Relaxed structures from a DFT study of interstitial O near the interface of amorphous SiO2 on amorphous InGaZnO4

They can include metastable forms and reference structures, such as a clean host or a free molecule. Learned potentials proposed many of the starting structures, and made any amorphous part.

A periodic cell (Ga40In40O301Si70Zn40, charge +2), relaxed in HSE06:
491
Lattice="11 11 0 -11 11 0 0 0 26.3236" pbc="T T T"
O 4.778 10.275 0.04
Si -1.699 10.057 0.103
Si 9.357 10.118 0.058
O -6.288 10.299 0.081
O 7.669 9.945 0.207
O -3.392 9.953 0.188
O -1.24 11.519 0.442
O 9.778 11.587 0.399
O -4.294 12.871 0.399
O 6.721 12.885 0.405
O 1.536 7.48 0.517
Zn -2.167 13.117 0.545
Zn 0.463 16.769 0.517
O 1.589 18.451 0.517
Zn -2.157 2.177 0.561
Zn 0.419 5.787 0.595
O -6.343 14.742 0.566
O 4.645 14.743 0.555
O 2.159 2.487 0.742
Ga -4.746 11.138 0.727
Ga 6.304 11.14 0.708
O 2.142 13.488 0.681
O -8.932 10.402 0.843
O 2.164 10.454 0.808
In -5.608 5.787 0.904
In 5.394 5.769 0.892
O -1.446 17.036 0.897
O -1.489 6.034 0.99
O 6.631 7.446 1.114
O -4.378 7.457 1.124
O -0.907 20.08 1.099
O -1.023 9.014 1.177
In -2.336 18.649 1.649
In -2.411 7.575 1.874
Ga 0.889 8.69 1.912
Zn 3.008 14.842 1.924
Ga 0.979 19.744 1.852
Zn 2.976 3.866 1.988
O -1.968 14.202 2.128
O -1.933 3.227 2.164
O 1.041 4.711 2.205
In -9.117 12.003 2.212
In 1.876 12.008 2.169
O 1.04 15.706 2.152
O -4.961 10.761 2.495
O 6.034 10.785 2.474
Zn 4.531 9.408 2.613
O 4.312 5.402 2.669
Zn -6.374 9.368 2.719
O 4.319 16.395 2.669
O -8.244 8.458 2.828
O 2.685 8.456 2.818
Ga -0.348 14.609 2.82
Ga -0.302 3.571 2.88
O 0.02 18.476 3.032
O -0.028 7.453 3.104
O 0.725 10.252 3.092
O -5.031 13.787 3.192
O 5.99 13.818 3.197
O 0.711 21.191 3.201
O 0.417 1.954 3.339
O -7.512 10.941 3.341
O 3.491 10.924 3.348
O 0.434 13.03 3.326
O 8.211 8.592 3.434
Zn -3.155 13.494 3.428
O 3.118 13.508 3.384
Zn 7.851 13.486 3.405
O -7.91 13.534 3.471
Zn 3.611 6.99 3.732
O -2.845 8.525 3.661
Zn 3.688 17.972 3.746
Zn -3.583 10.283 3.845
Zn 7.435 10.323 3.796
Ga -5.499 15.448 3.779
Ga 5.54 15.489 3.797
O -3.99 16.523 3.829
Zn 0.827 16.875 3.804
O -3.994 5.589 3.923
Zn 0.794 5.872 3.923
In -5.975 12.166 4.041
In 5.031 12.17 3.993
Ga -8.739 9.819 4.143
Ga 2.21 9.842 4.144
Zn 6.792 7.399 4.249
O 5.102 8.258 4.193
O -2.468 11.842 4.213
O 8.55 11.862 4.227
O -5.863 8.21 4.303
O -0.727 15.576 4.431
O -0.632 4.471 4.525
In -0.392 11.591 4.606
In -1.032 19.182 4.638
In -0.382 0.56 4.694
In -1.056 8.13 4.78
Zn -4.159 7.375 4.856
O 2.396 17.136 4.925
O 2.422 6.101 4.951
Ga 2.512 13.191 5.104
Ga -8.48 13.155 5.19
O -4.81 10.879 5.289
O 6.243 10.885 5.297
In -2.58 4.914 5.352
O -9.323 11.515 5.446
O 1.704 11.541 5.358
In -2.668 16.014 5.387
O -6.241 15.537 5.458
O 4.74 15.564 5.458
O -3.708 14.188 5.592
O 7.268 14.175 5.614
O -8.405 9.007 5.713
O 2.574 8.978 5.687
O -0.488 9.826 5.697
O -2.666 18.176 5.652
O -2.415 6.916 5.829
O 4.215 12.854 5.837
O -0.873 20.821 5.799
O -6.799 12.788 5.911
Zn -5.892 9.308 6.013
Zn 5.111 9.273 5.978
O 0.178 6.984 6.117
O 0.129 18.016 6.061
Zn -0.173 14.608 6.154
O 1.81 14.557 6.162
O -0.936 1.81 6.326
O 1.864 3.517 6.313
Ga 3.154 4.954 6.301
In -3.094 12.245 6.331
In 7.9 12.264 6.322
O -0.922 12.833 6.276
Ga 3.125 15.928 6.302
Zn -0.149 3.611 6.383
Ga 1.9 18.458 6.406
Ga 1.879 7.501 6.542
Ga 5.639 14.531 6.745
Ga -5.318 14.555 6.763
O -4.748 7.954 7.008
O 6.083 7.915 7.084
Ga 7.836 8.194 7.165
In 1.947 10.47 7.207
O -1.531 15.797 7.175
O -1.592 4.738 7.289
In -8.925 10.455 7.292
O 2.993 17.382 7.417
O 2.977 6.345 7.477
Ga -1.013 6.588 7.509
O 4.19 10.159 7.492
O 8.056 10.173 7.486
O -2.836 10.539 7.491
Ga 4.454 11.979 7.543
Zn -0.981 9.805 7.573
O -6.748 10.139 7.593
O 6.076 12.826 7.601
O -4.873 12.858 7.598
Ga -0.697 17.412 7.609
O -4.453 4.874 7.739
Ga -6.491 11.975 7.669
O -4.355 15.958 7.656
Zn -0.575 20.392 7.696
Ga -3.464 8.866 7.938
O -6.987 14.864 7.892
O 3.926 14.865 7.878
O 2.724 12.242 8.137
O 1.421 19.543 8.086
O 1.612 8.607 8.194
O -8.254 12.239 8.224
O -1.694 18.849 8.195
Zn -0.657 1.552 8.338
O -1.783 8.109 8.251
Zn -0.654 12.63 8.295
Ga 2.362 3.005 8.417
Zn -5.273 6.63 8.422
O 0.292 10.951 8.418
O 8.434 13.101 8.409
O -2.514 13.264 8.447
Zn 5.67 6.635 8.486
O 7.049 10.381 8.47
O -10.67 10.898 8.451
Ga 2.379 13.974 8.522
Ga -3.051 3.953 8.602
Ga -3.033 15.05 8.617
O 0.514 3.197 8.725
O 0.344 6.111 8.778
O 0.555 14.148 8.82
O 0.537 16.933 8.853
In 2.255 6.94 9.423
O 7.06 9.313 9.387
Ga 6.749 12.418 9.438
Ga -4.181 12.532 9.4
In 2.336 17.972 9.386
O -6.645 7.667 9.499
O 4.321 7.676 9.555
O -4.124 9.151 9.649
In 4.536 9.652 9.607
Ga -0.234 4.63 9.668
O -5.951 11.735 9.681
O 4.981 11.664 9.727
In -6.204 9.634 9.782
Zn -6.216 15.053 9.827
Zn 4.844 15.087 9.809
Ga -0.188 15.515 9.81
O -2.07 4.834 9.919
O 6.616 14.249 9.929
O -4.388 14.363 9.918
O -2.008 15.947 9.886
Zn 0.899 9.658 9.991
Zn 0.986 20.723 10.116
O -7.926 14.037 10.226
O 3.148 14.007 10.276
O -4.692 6.143 10.432
O -4.646 17.314 10.438
O 3.547 5.558 10.572
O 3.532 16.556 10.563
O -8.121 10.15 10.76
O 2.777 10.158 10.761
O -3.318 11.797 10.841
In -2.639 9.783 10.934
O -0.686 10.427 10.854
O 10.356 10.427 10.882
O 7.657 11.708 10.885
In 8.437 9.734 11.022
In -7.837 12.155 11.008
O 1.376 7.991 11.09
In 3.178 12.132 11.087
O 1.416 19.001 11.075
Ga -3.054 5.815 11.213
Ga -3.024 16.898 11.199
O 0.537 4.968 11.316
Ga -6.198 6.733 11.338
Ga 4.792 6.761 11.362
O -1.187 13.597 11.441
O 0.577 15.971 11.411
O -1.229 2.528 11.453
Zn 2.372 4.304 11.527
Zn 2.428 15.289 11.559
O -1.989 18.353 11.645
O -2.003 7.233 11.687
In 7.739 13.628 11.84
In -3.227 13.699 11.834
Ga -0.389 0.955 11.927
Ga -0.384 11.961 11.869
O 1.314 1.62 12.016
O 1.309 12.65 12.039
O -6.223 8.509 12.054
O 4.734 8.512 12.092
In 0.123 6.912 12.349
O -5.249 13.534 12.349
O 5.714 13.477 12.365
In 0.176 17.928 12.375
O -3.392 15.69 12.538
Zn -0.436 3.86 12.637
O -3.4 4.613 12.568
Zn -0.395 14.872 12.714
In -8.262 8.923 12.775
In 2.689 8.916 12.764
O -3.4 9.513 12.832
O 7.577 9.482 12.858
O 4.588 5.736 13.085
O 3.622 12.12 13.139
O -7.357 12.16 13.062
O 4.591 16.728 13.081
O 2.203 6.865 13.386
O 9.925 11.036 13.436
O -1.059 11.086 13.415
O 2.221 17.874 13.396
O 2.486 4.189 13.455
Zn -2.48 7.899 13.526
Ga -5.214 9.22 13.538
Si -5.849 12.569 13.538
O 2.495 15.184 13.488
Ga 5.741 9.199 13.563
Si 5.14 12.537 13.582
Zn -2.478 18.891 13.567
O -0.73 5.506 13.67
O -0.593 8.418 13.677
O -9.624 10.132 13.744
O 5.944 11.128 13.712
O -5.042 11.161 13.668
O -0.784 16.552 13.669
O -0.585 19.391 13.704
O 1.373 10.156 13.756
Zn -3.068 11.226 13.819
Si 3.137 5.64 13.908
Zn 7.908 11.192 13.873
In 5.988 15.231 13.91
In -5.013 15.257 13.896
Si 3.152 16.638 13.919
In 1.953 2.103 14.015
O -2.744 13.139 14.011
O 8.245 13.099 14.026
O -0.125 2.673 14.141
Si -0.161 9.903 14.143
In 1.934 13.078 14.056
O -0.116 13.707 14.205
Si -0.149 20.878 14.164
O -4.322 7.784 14.404
O 6.66 7.764 14.414
O -6.888 9.236 14.516
O 4.077 9.217 14.549
O -5.855 13.575 14.771
O 5.159 13.556 14.803
Si -1.509 2.552 14.988
Si -1.521 13.577 15.012
Si -1.22 5.466 15.21
Si -1.235 16.489 15.223
O -2.326 6.656 15.41
O -2.334 17.681 15.449
O -1.878 4.031 15.543
O -4.621 5.329 15.523
O 3.438 5.649 15.491
O -4.609 16.314 15.534
O 3.454 16.662 15.501
Si -3.971 6.753 15.626
O -1.9 15.058 15.556
Si -3.986 17.75 15.646
O -0.638 10.05 15.7
O -0.62 21.021 15.722
O -8.868 13.02 15.978
O 2.118 13.028 16.021
Si -6.921 9.701 16.09
Si 4.056 9.695 16.114
O 0.06 16.707 16.138
O -1.255 1.544 16.218
O 0.048 5.712 16.155
O -1.284 12.566 16.239
O -5.599 10.603 16.289
O 5.39 10.585 16.306
O -8.235 10.524 16.5
O 2.753 10.532 16.532
O -3.096 10.791 16.47
O 7.905 10.785 16.453
Si -1.489 11.022 16.667
Si 9.517 11.009 16.663
Si 3.599 5.121 17.022
O -4.324 7.421 17.046
Si 3.616 16.127 17.029
O 6.648 7.422 17.058
O -6.757 8.46 17.09
O 4.213 8.462 17.128
Si -8.516 12.003 17.144
O -6.606 14.741 17.069
O 4.41 14.746 17.082
Si 2.482 12.009 17.182
Si -4.478 11.2 17.262
Si 6.522 11.185 17.262
O -4.686 12.795 17.412
O 6.323 12.78 17.414
O 2.101 4.967 17.631
O 2.113 15.97 17.629
Si 0.598 16.526 17.639
Si 0.587 5.527 17.653
Si -5.715 7.51 17.876
Si 5.26 7.503 17.892
O 4.467 6.11 17.97
O -7.207 12.419 18.018
O 3.804 12.424 18.036
Si -6.038 13.534 17.951
Si 4.978 13.532 17.955
O 4.483 17.122 17.971
O -1.061 10.767 18.189
O 9.923 10.762 18.192
O -9.731 11.919 18.201
O 0.567 7.004 18.314
O 1.284 11.928 18.259
O 0.576 18.01 18.285
O -0.398 4.551 18.492
O -0.395 15.555 18.476
O -4.514 10.543 18.738
O 6.49 10.521 18.735
Si -0.07 0.711 19.045
Si -0.076 11.715 19.069
O -0.91 2.072 19.273
O -5.245 8.089 19.32
O 5.739 8.073 19.336
O -0.919 13.078 19.284
O -5.653 14.104 19.422
O 5.376 14.098 19.424
O 2.6 8.1 19.634
O 2.611 19.124 19.601
Si -0.655 14.591 19.746
Si 1.171 18.393 19.721
Si -0.655 3.579 19.754
Si 1.153 7.385 19.754
Si -5.117 9.609 19.903
Si 5.87 9.599 19.901
O -6.641 9.968 20.331
O 4.345 9.962 20.327
O 3.112 4.011 20.444
O 3.132 15.001 20.431
O 0.17 8.407 20.525
O -10.706 11.042 20.456
O 0.255 11.04 20.487
O 0.181 19.405 20.497
O 1.335 6.032 20.604
O 1.37 17.038 20.563
O 0.649 3.519 20.692
O -1.891 4.106 20.681
O 0.657 14.533 20.671
Si -6.309 14.854 20.672
Si 4.712 14.851 20.668
O -1.887 15.132 20.674
O 5.246 5.365 20.878
Si -7.657 8.837 20.862
Si 3.334 8.835 20.88
O 5.265 16.364 20.865
Si 1.768 4.572 21.107
Si 1.786 15.578 21.078
O -4.262 9.764 21.255
O 6.722 9.761 21.253
Si 0.627 20.734 21.32
Si 0.612 9.735 21.351
O -6.946 7.667 21.744
O -8.806 9.595 21.707
O 2.187 9.605 21.718
O 4.056 7.676 21.772
O -6.047 14.007 22.022
O 4.971 14.013 22.024
Si -5.988 6.409 22.067
Si 5.003 6.406 22.086
Si -2.177 3.96 22.263
Si -2.18 14.966 22.253
O 6.473 6.941 22.449
O -4.528 6.964 22.431
O 7.548 14.021 22.529
O -3.472 14.051 22.516
O 1.919 4.694 22.705
O -0.162 9.812 22.746
O 1.924 15.708 22.675
O -0.165 20.82 22.703
O -2.098 8.033 22.84
Si -4.238 10.364 22.774
Si 6.758 10.367 22.767
O -4.91 11.831 22.846
O -2.104 19.039 22.832
O 6.074 11.827 22.862
O -0.84 3.429 22.995
O -2.466 5.404 22.999
Si -4.892 13.425 22.977
Si 6.116 13.423 22.985
O -0.85 14.399 22.968
O -2.448 16.404 23.028
O -2.66 10.596 23.101
O 8.339 10.612 23.063
Si -3.143 6.873 23.205
Si -3.14 17.879 23.22
O 4.36 5.563 23.343
O 4.368 16.566 23.322
Si -1.564 9.463 23.412
Si 9.435 9.481 23.373
O 6.114 9.378 23.848
Si 2.916 5.045 23.905
O -4.912 9.388 23.85
Si 2.924 16.045 23.875
O -5.225 13.86 24.508
O 5.789 13.871 24.513
Si -0.42 14.399 24.53
Si -0.442 3.454 24.564
O 2.356 6.326 24.741
O 2.358 17.323 24.715
O 0.718 2.367 24.843
O 2.961 3.683 24.806
O -3.418 6.91 24.816
O 0.75 13.314 24.765
O 2.973 14.681 24.765
O -3.402 17.92 24.832
O -1.326 9.394 25.001
O -1.306 20.444 24.957
O -8.188 9.073 25.09
O 2.839 9.071 25.079
O 3.017 11.909 25.095
O -0.091 15.882 25.132
O -0.12 4.938 25.175
O -8.062 11.898 25.152
O -1.884 3.191 25.299
O -1.852 14.131 25.285
Si 2.226 2.361 25.442
Si 2.252 13.346 25.388
In -2.307 5.27 25.624
In -4.806 8.431 25.61
In 6.165 8.431 25.61
In -2.293 16.213 25.567
Si 2.74 7.564 25.712
Si 2.764 18.551 25.688
Si -7.879 10.456 25.915
Si 3.175 10.47 25.874
O -6.679 7.259 26.146
Si -5.052 14.191 26.075
Si 5.95 14.202 26.08
O 4.294 7.267 26.197
O -4.127 4.54 26.319
O -4.119 15.53 26.287

A periodic cell (Ga40In40O301Si70Zn40, charge +1, net moment 1 μB), relaxed in HSE06:
491
Lattice="11 11 0 -11 11 0 0 0 26.3236" pbc="T T T"
O -4.125 4.57 0.008
O -6.264 10.326 0.04
Si -1.695 10.1 0.081
Si 9.307 10.084 0.074
O 4.707 10.319 0.101
O -3.385 9.985 0.177
O 7.615 9.972 0.158
O -1.248 11.566 0.416
O 9.75 11.556 0.38
O -4.296 12.9 0.398
O 6.71 12.914 0.392
Zn -2.159 2.159 0.524
O 1.554 7.487 0.498
Zn 0.437 5.812 0.568
Zn -2.181 13.158 0.586
O -6.361 14.759 0.553
O 4.643 14.784 0.559
Zn 0.432 16.814 0.57
O 1.545 18.501 0.554
O 2.146 2.504 0.726
Ga -4.741 11.166 0.718
Ga 6.271 11.171 0.697
O 2.152 13.524 0.713
O 2.034 10.443 0.776
O -8.887 10.456 0.842
In -5.596 5.82 0.93
In 5.397 5.801 0.9
O -1.467 6.051 0.992
O -1.47 17.068 0.999
O -4.335 7.472 1.113
O 6.662 7.452 1.11
O -1 9.059 1.143
O -1.002 20.07 1.166
In -2.363 7.611 1.876
Ga 0.917 8.767 1.859
In -2.371 18.628 1.887
Ga 0.896 19.742 1.935
Zn 3.004 3.867 1.956
Zn 3.004 14.893 1.963
O -1.923 3.204 2.137
O 1.055 4.736 2.179
In -9.111 12.02 2.214
In 1.845 12.029 2.159
O -1.965 14.222 2.177
O 1.033 15.758 2.195
O -4.967 10.795 2.482
O 6.084 10.856 2.469
Zn 4.62 9.448 2.642
O 4.309 5.401 2.652
Zn -6.401 9.405 2.734
O 4.319 16.433 2.685
Ga -0.3 3.606 2.849
O 2.668 8.496 2.794
O -8.317 8.478 2.867
Ga -0.342 14.642 2.861
O -0.043 7.518 3.064
O 0.714 10.289 3.121
O -0.095 18.533 3.138
O 3.471 10.971 3.225
O -5.013 13.83 3.186
O 6.004 13.893 3.2
O 0.72 21.272 3.171
O 0.424 2.002 3.342
O 0.448 13.059 3.336
O -7.504 10.949 3.369
O -7.88 13.538 3.447
Zn 7.846 13.469 3.358
O 3.132 13.563 3.423
Zn -3.141 13.521 3.5
Zn 3.617 7.009 3.648
O -2.816 8.595 3.641
O 8.133 8.605 3.652
Zn 0.803 5.941 3.846
Zn -3.589 10.333 3.838
Ga -5.46 15.502 3.771
Ga 5.571 15.563 3.818
Zn 3.653 18.003 3.754
O -3.978 5.693 3.881
In 4.975 12.249 3.936
O -3.985 16.597 3.893
Zn 0.762 16.936 3.867
Zn 7.338 10.347 3.964
In -5.969 12.207 4.026
O 5.099 8.209 4.119
Ga 2.245 9.882 4.108
Ga -8.768 9.858 4.176
O -2.432 11.849 4.25
O -5.884 8.242 4.282
O 8.515 11.911 4.356
O -0.642 4.566 4.46
O -0.71 15.577 4.484
In -0.346 11.624 4.638
In -0.354 0.602 4.7
Zn 6.757 7.396 4.72
Zn -4.155 7.469 4.829
In -1.015 8.223 4.762
In -1.14 19.187 4.837
O 2.417 6.175 4.914
O 2.363 17.189 4.945
O 5.92 10.858 5.193
Ga -8.442 13.21 5.182
Ga 2.549 13.249 5.152
In -2.552 5.06 5.311
O -4.834 10.9 5.273
O -9.259 11.572 5.434
O 1.788 11.575 5.363
O -6.226 15.581 5.445
In -2.664 15.999 5.435
O 4.751 15.695 5.467
O -3.695 14.158 5.575
O 7.255 14.365 5.59
O -8.399 9.04 5.74
O 2.684 9.033 5.655
O -0.378 9.86 5.746
O -2.395 7.047 5.819
O -0.508 20.84 5.82
Zn 4.942 9.266 5.881
O -6.738 12.905 5.933
O 4.282 13.002 5.865
O -2.582 18.045 5.897
Zn -5.927 9.34 6
O 0.223 7.034 6.09
O 0.121 18.022 6.139
O 1.879 3.605 6.21
Ga 3.147 4.982 6.218
Zn -0.149 14.649 6.232
O 1.839 14.603 6.213
O -0.773 1.958 6.308
Zn -0.08 3.776 6.306
O -0.858 12.851 6.301
Ga 3.118 16.009 6.298
In -3.047 12.256 6.359
In 8.106 12.656 6.37
Ga 1.94 7.547 6.48
Ga 1.864 18.52 6.453
O 7.866 9.798 6.644
Ga -5.366 14.486 6.731
Ga 5.605 14.604 6.747
O 6.006 7.762 6.848
O -4.758 7.988 6.981
In 2.01 10.499 7.222
O -1.541 4.848 7.25
In -8.95 10.523 7.291
O -1.539 15.762 7.256
O 3.129 6.406 7.401
O 8.233 10.764 7.43
O 2.961 17.43 7.444
Ga -0.948 6.665 7.5
O 4.256 10.159 7.521
O -2.797 10.516 7.452
Ga 4.542 11.975 7.494
Zn -0.933 9.836 7.614
O -6.774 10.16 7.591
O -4.849 12.82 7.616
O 6.166 12.871 7.571
Ga -0.862 17.482 7.615
O -4.45 4.955 7.741
Ga -6.476 11.977 7.698
O -4.413 15.875 7.651
Zn -0.542 20.423 7.739
Ga 7.507 8.235 7.78
Ga -3.442 8.859 7.908
O 3.963 14.941 7.896
O -6.976 14.956 7.925
Zn 5.142 6.476 8.037
O 1.641 8.608 8.12
O 2.796 12.281 8.085
O 1.422 19.621 8.148
O -8.228 12.313 8.225
Zn -0.54 1.694 8.348
O -1.748 8.138 8.28
Zn -0.604 12.649 8.323
O -1.735 18.976 8.312
Zn -5.302 6.677 8.409
O -2.486 13.209 8.422
O 8.552 13.319 8.414
O -10.667 10.988 8.468
O 0.363 10.973 8.459
Ga 2.42 14.002 8.492
Ga 2.48 3.079 8.556
Ga -3.033 4.101 8.611
Ga -3.051 15 8.61
O 0.634 3.289 8.783
O 0.415 6.16 8.751
O 0.593 14.194 8.798
O 0.441 17.037 8.853
In 2.268 7.026 9.425
O 6.923 9.076 9.356
Ga -4.137 12.449 9.402
Ga 6.73 12.533 9.394
In 2.294 17.982 9.406
O 4.364 7.628 9.495
O -6.666 7.66 9.506
O -4.119 9.109 9.621
In 4.797 9.605 9.584
O 5.035 11.693 9.646
Ga -0.193 4.708 9.666
O -5.936 11.697 9.694
In -6.203 9.616 9.782
Zn 4.839 15.142 9.819
Ga -0.204 15.568 9.752
O -2.029 4.943 9.92
O -4.307 14.254 9.946
O 6.632 14.334 9.923
Zn -6.042 15.166 9.946
O -2.037 15.889 9.894
Zn 0.962 9.715 10.026
Zn 0.983 20.721 10.12
O 3.17 14 10.261
O -7.767 14.057 10.321
O -4.702 6.156 10.454
O 3.413 5.626 10.584
O 3.5 16.563 10.578
O -4.787 16.923 10.556
O 2.898 10.113 10.704
O 7.687 11.734 10.725
In 8.319 9.704 10.758
O -8.121 10.144 10.772
O 10.29 10.353 10.843
O -3.298 11.682 10.838
In -2.613 9.647 10.947
O -0.678 10.368 10.857
In -7.786 12.144 11.042
In 3.222 12.098 11.017
O 1.371 8.037 11.107
O 1.404 18.996 11.102
Ga -3.057 5.864 11.23
Ga -3.083 16.754 11.239
O 0.533 4.99 11.336
Ga 4.762 6.732 11.327
O -1.212 2.506 11.423
Ga -6.217 6.724 11.352
O -1.197 13.516 11.447
O 0.556 15.933 11.382
Zn 2.376 4.308 11.549
Zn 2.399 15.256 11.539
O -2.018 18.187 11.649
O -2.017 7.303 11.687
In 7.765 13.649 11.793
Ga -0.4 0.898 11.852
Ga -0.383 11.902 11.869
In -3.234 13.584 11.851
O 1.308 1.569 11.98
O 1.331 12.563 11.993
O -6.234 8.491 12.069
O 4.757 8.468 12.067
O 5.76 13.442 12.325
O -5.266 13.471 12.347
In 0.137 17.882 12.348
In 0.156 6.916 12.381
Zn -0.432 3.846 12.619
O -3.384 4.624 12.556
O -3.325 15.556 12.619
In 2.723 8.914 12.738
O 7.558 9.478 12.669
Zn -0.449 14.838 12.682
In -8.281 8.888 12.78
O -3.407 9.477 12.857
O 4.561 5.682 13.085
O -7.372 12.137 13.111
O 3.659 12.098 13.083
O 4.593 16.701 13.084
O 2.203 6.858 13.392
O -1.043 11.032 13.425
O 9.947 11.033 13.409
O 2.215 17.836 13.386
Zn -2.493 18.916 13.443
O 2.441 4.172 13.478
Ga 5.772 9.19 13.513
Si 5.17 12.516 13.544
O 2.503 15.146 13.468
Zn -2.47 7.891 13.578
Ga -5.224 9.192 13.553
Si -5.852 12.539 13.564
O -0.762 5.499 13.654
O -0.578 8.379 13.724
O -5.053 11.126 13.686
O 5.981 11.108 13.689
Zn 7.947 11.167 13.682
O -0.738 16.502 13.684
O -0.609 19.375 13.661
O -9.628 10.1 13.762
O 1.394 10.121 13.764
Zn -3.065 11.168 13.834
Si 3.123 5.616 13.915
In -5.003 15.237 13.898
In 6.003 15.219 13.894
Si 3.143 16.603 13.91
In 1.92 2.068 14.005
In 1.943 13.034 13.999
O -2.74 13.063 14.036
O 8.249 13.077 13.969
O -0.13 2.669 14.127
Si -0.164 20.851 14.144
Si -0.137 9.871 14.164
O -0.113 13.656 14.169
O -4.327 7.756 14.428
O 6.75 7.831 14.414
O -6.898 9.206 14.531
O 4.113 9.211 14.519
O 5.177 13.539 14.762
O -5.823 13.556 14.787
Si -1.522 2.521 14.956
Si -1.504 13.53 15.002
Si -1.23 5.432 15.2
Si -1.222 16.449 15.224
O -2.328 6.626 15.432
O -1.9 3.999 15.517
O -4.624 5.297 15.528
O 3.421 5.645 15.499
O -1.886 15.012 15.544
O -4.64 16.372 15.496
O 3.436 16.636 15.495
O -2.307 17.639 15.466
Si -3.976 6.721 15.643
Si -3.945 17.772 15.633
O -0.617 10.021 15.721
O -0.658 20.989 15.695
O -8.88 12.995 15.973
O 2.148 12.998 15.965
O 0.053 5.658 16.134
Si -6.923 9.682 16.098
Si 4.078 9.686 16.085
O -1.269 1.514 16.185
O -1.253 12.537 16.245
O 0.066 16.663 16.153
O -5.599 10.585 16.293
O 5.389 10.6 16.3
O -8.235 10.506 16.516
O 2.762 10.504 16.505
O -3.088 10.772 16.473
O 7.899 10.761 16.511
Si -1.478 10.998 16.674
Si 9.505 10.984 16.653
Si 3.61 5.123 17.025
Si 3.608 16.11 17.024
O -4.324 7.386 17.066
O 6.677 7.431 17.052
O -6.754 8.445 17.103
O 4.238 8.451 17.098
Si -8.513 11.991 17.145
Si 2.488 11.987 17.139
O -6.593 14.741 17.069
O 4.402 14.728 17.064
Si -4.474 11.184 17.259
Si 6.514 11.186 17.273
O -4.676 12.78 17.41
O 6.316 12.784 17.423
O 2.113 4.969 17.644
Si 0.591 5.505 17.637
O 2.115 15.956 17.649
Si 0.597 16.504 17.654
Si -5.719 7.488 17.886
Si 5.284 7.504 17.877
Si -6.028 13.526 17.941
O 4.488 6.111 17.965
O -7.196 12.413 18.003
O 3.791 12.41 18.02
Si 4.961 13.523 17.953
O 4.477 17.101 17.97
O -1.067 10.744 18.201
O 9.959 10.745 18.171
O -9.708 11.92 18.226
O 1.273 11.913 18.198
O 0.545 6.991 18.284
O 0.561 17.993 18.294
O -0.391 4.529 18.478
O -0.387 15.535 18.503
O -4.518 10.527 18.735
O 6.453 10.541 18.756
Si -0.062 0.7 19.042
Si -0.059 11.697 19.049
O -0.909 2.058 19.266
O -5.254 8.074 19.33
O 5.745 8.079 19.329
O -0.896 13.057 19.289
O -5.649 14.088 19.417
O 5.334 14.1 19.425
O 2.577 8.092 19.607
O 2.588 19.114 19.605
Si -0.646 3.564 19.745
Si 1.129 7.376 19.724
Si 1.147 18.386 19.73
Si -0.652 14.567 19.766
Si -5.134 9.6 19.899
Si 5.853 9.601 19.913
O 4.322 9.941 20.334
O -6.662 9.961 20.313
O 3.126 4.037 20.435
O 0.148 8.399 20.499
O -10.724 11.034 20.462
O 0.312 11.029 20.46
O 3.106 15.001 20.477
O 0.162 19.401 20.508
O 1.31 6.024 20.577
O 1.344 17.035 20.579
O 0.663 3.505 20.678
O -1.883 4.099 20.666
O 0.641 14.527 20.719
Si -6.297 14.846 20.666
Si 4.69 14.851 20.68
O -1.903 15.084 20.677
O 5.29 5.344 20.876
Si -7.676 8.835 20.859
Si 3.316 8.802 20.866
O 5.243 16.364 20.874
Si 1.769 4.576 21.09
Si 1.762 15.585 21.119
Si 0.609 9.717 21.332
O -4.289 9.77 21.254
O 6.698 9.778 21.27
Si 0.607 20.729 21.332
O 4.037 7.632 21.737
O -6.959 7.672 21.743
O 2.172 9.55 21.726
O -8.822 9.593 21.709
O -6.054 13.993 22.015
O 4.969 14.01 22.028
Si -6.003 6.415 22.073
Si 5.013 6.392 22.072
Si -2.177 3.974 22.248
Si -2.196 14.952 22.259
O -4.54 6.964 22.428
O 6.46 6.973 22.443
O -3.477 14.021 22.525
O 7.547 14.037 22.521
O 1.918 4.711 22.686
O -0.184 9.825 22.713
O 1.897 15.75 22.714
O -0.178 20.819 22.72
O -2.116 8.052 22.828
Si -4.257 10.365 22.774
Si 6.742 10.371 22.79
O -2.105 19.031 22.825
O -4.945 11.823 22.87
O 6.084 11.844 22.894
O -0.84 3.445 22.983
O -2.463 5.423 22.965
Si -4.907 13.42 22.985
Si 6.119 13.441 22.995
O -0.868 14.419 23.006
O -2.477 16.404 22.972
O -2.677 10.616 23.078
O 8.325 10.591 23.099
Si -3.15 6.883 23.197
Si -3.144 17.869 23.2
O 4.37 5.547 23.326
O 4.35 16.586 23.336
Si -1.581 9.484 23.392
Si 9.428 9.461 23.398
O -4.906 9.37 23.845
Si 2.919 5.052 23.887
O 6.069 9.393 23.864
Si 2.91 16.074 23.909
O -5.236 13.879 24.508
O 5.789 13.919 24.512
Si -0.443 3.474 24.552
Si -0.453 14.458 24.571
O 2.372 6.343 24.715
O 0.71 2.382 24.831
O 2.951 3.696 24.79
O -3.415 6.915 24.808
O 0.72 13.378 24.823
O 2.965 14.697 24.779
O 2.363 17.339 24.778
O -3.404 17.91 24.811
O -1.331 9.433 24.977
O -1.32 20.392 24.984
O -8.194 9.091 25.104
O 2.834 9.087 25.072
O -8.054 11.922 25.122
O 2.964 11.927 25.123
O -0.121 4.96 25.156
O -0.129 15.95 25.164
O -1.884 3.213 25.29
O -1.878 14.196 25.334
Si 2.221 2.373 25.429
Si 2.232 13.379 25.418
In -2.306 5.291 25.636
In 6.207 8.431 25.617
In -4.802 8.452 25.624
Si 2.755 7.575 25.693
In -2.306 16.279 25.654
Si 2.745 18.586 25.742
Si -7.866 10.488 25.905
Si 3.121 10.48 25.893
Si -5.063 14.213 26.075
Si 5.945 14.239 26.084
O -6.699 7.304 26.216
O 4.31 7.284 26.177
O -4.138 15.554 26.299
